First-principles data

At the ωB97M-V/SMD//B3LYP-D4 level, Si-H oxidation in Si(SiH3)2F-H by H2O2 with F⁻ in water (Si cluster model) (3 additional explicit water molecules, 1 M preassociated etchant, stepwise oxidation) (remark: this method missed its lab check) shows a gas-phase electronic part of the Gibbs energy barrier at 25 °C of 76.4 kJ/mol, a continuum solvation part of the Gibbs energy barrier at 25 °C of 15.5 kJ/mol, a zero-point part of the Gibbs energy barrier at 25 °C of -13.7 kJ/mol, a thermal enthalpy part of the Gibbs energy barrier at 25 °C of -4.1 kJ/mol and an entropic (-TΔS) part of the Gibbs energy barrier at 25 °C of 9.9 kJ/mol.

According to r²SCAN ΔSCF on r²SCAN+rVV10 geometries, a W atom (in Cl3OW; bonded to O and 3 Cl, and to O and Ir of the surface) of reacted WOCl4 (split into Cl3OW (on Ir and O) and Cl (on Ir)) on Ir(111) with a quarter monolayer of O adsorbed at fcc hollows in a (2×2) pattern (adsorption density 0.98 nm⁻²) (remark: its lab check passed, but had no case like this; its calibration, in a metal, may not carry over; other products may be lower; less sure for a transition metal in a compound) has a core-level W 4f7/2 binding energy (from the Fermi level, calibrated to one measured line) of 33.57 eV.

At the ωB97M-V//ωB97X-D3(BJ) level, the protonolysis reaction Pt(CH3)(NH2)(CO)2(g) + NH3(g) → Pt(NH2)2(CO)2(g) + CH4(g) shows a Eckart tunneling factor at the highest transition state (100 °C) of 6.5, a Eckart tunneling factor at the highest transition state (200 °C) of 2.7, a Eckart tunneling factor at the highest transition state (300 °C) of 1.9 and a Eckart tunneling factor at the highest transition state (400 °C) of 1.6.

According to r²SCAN+rVV10 on r²SCAN geometries, one additional Ag atom in normal-density a-SiO2 (bond-switching model) (cell average, taking the minimum-energy configuration from each cell) (remark: not checked against measurements; the glass is a bond-switching model) has a transition level above valence band (+1/0) of 4.21 eV and a transition level above valence band (0/-1) of 4.63 eV.

According to HSE06, a Cd–F defect pair (Cd(Ga)–F(N)) in GaN (charge 0, spin 1/2, about C1 symmetry, nucleus: N with 4 Ga at 1.95 to 1.96 Å, 1.96 Å from the atom with the most spin) (remark: this charge is never the stable one) has a net p spin on the atom (in its PAW sphere) of 0.017 electrons.

According to rev-vdW-DF2, the band of the symmetric C-H stretch of CH3 bonded to Pt (3 modes per cell) at the reacting site after the step Pt(MeCp)Me3 → C9H15Pt* + H* (Pt(MeCp)Me3 dissociates at a C-H bond of the ring's methyl) on Ru(0001) with hcp-site O at one-quarter-monolayer coverage in a (2×2) arrangement (1.0 nm² surface cell) (remark: not checked against measurements; the product may have lower forms) has an infrared intensity (per cell, field normal to the surface) of 26 km/mol.

At the harmonic transition-state theory on RPBE//rev-vdW-DF2 level, Al(C2H5)3Cl* → Al(C2H5)2Cl* + C2H5* on the Al/Cu-terminated η2-CuAl(001) surface, indexed with b < c < a shows a log10 of the forward rate constant in s⁻¹ (200 °C) of 6.1, a log10 of the forward rate constant in s⁻¹ (300 °C) of 7.1, a log10 of the forward rate constant in s⁻¹ (400 °C) of 7.9 and a log10 of the backward rate constant in s⁻¹ (300 °C, per site at unit coverages) of 0.8.

At the r²SCAN + T-matrix and Boltzmann transport level, a substitutional Na impurity in Ge (q = -3, Na relaxed into a vacancy–Na_i-like complex, phonon–electron scattering omitted, n_def = 1 × 10^20 cm^-3) (remark: this method missed its lab check on dopants that give free carriers; rough, as an atom is too loosely held to be harmonic) shows a mean phonon-defect scattering rate (0.5 THz) of 0.25 ns⁻¹, a mean phonon-defect scattering rate (1 THz) of 5.4 ns⁻¹, a mean phonon-defect scattering rate (1.5 THz) of 70 ns⁻¹, a mean phonon-defect scattering rate (2 THz) of 140 ns⁻¹, a mean phonon-defect scattering rate (3 THz) of 97 ns⁻¹ and a mean phonon-defect scattering rate (4 THz) of 82 ns⁻¹.

At the r²SCAN-D4//ωB97X-D3(BJ) level, the gas-phase dissociation LaH(tBu)2 → La(tBu)2 + H (remark: not checked against measurements) shows a bond dissociation energy at 0 K of 2.78 eV.

At the HSE06 level, interstitial oxygen near the interface between amorphous HfO2 and the underlying amorphous In2O3 (located 2.9 Å inside the amorphous In2O3 layer from interface 2, coordinated by 1 Hf + 2 In at charge +1 and by 4 In at charge -2) (remark: one site in one model; one charge is only metastable; the glass itself may hold the carrier; the defect moves or rebonds away from this site; its depth differs with its charge; this method missed its lab check) shows a transition level above valence band of amorphous In2O3 (0/-1) of 2.76 eV, a transition level below conduction band of amorphous In2O3 (0/-1) of -0.72 eV, a transition level above valence band of amorphous HfO2 (0/-1) of 2.78 eV and a transition level below conduction band of amorphous HfO2 (0/-1) of 2.78 eV.

At the PBEsol on rescaled r²SCAN geometries level, the Ru-H pair (Ru on Mo's site and interstitial H) in Mo (Im-3m) (108-site supercell, 2.85 Å apart, sharing 2 host neighbours, H beside 4 Mo) (remark: not checked against measurements) shows a binding energy (positive if they attract) of 0.001 eV.

According to r2SCAN, a Ga atom (with a share of the trapped electrons; neighbours O at 1.92, 1.94 and 2.04 Å; nearest metal In at 2.76 Å; 1.43 Å from the defect) at an O vacancy with one H 2.8 Å away (charge -1; as H on metal; the missing O was bonded to 3 In and 1 Ga; the metals nearest to the vacant site are Ga at 1.4 Å, In at 2.0 Å, In at 2.5 Å, In at 3.6 Å and Ga at 3.9 Å) in amorphous In-Ga-Zn-O (In:Ga:Zn = 3:1:1) (remark: such values missed their lab check; a learned potential made the glass; metals trap two of the electrons, and in HSE06 such forms are almost never as stable as charge +1; the sign means little, as η is near 1) has a quadrupole coupling C_Q of ⁷¹Ga of 23.9 MHz and a field-gradient asymmetry η of 0.86.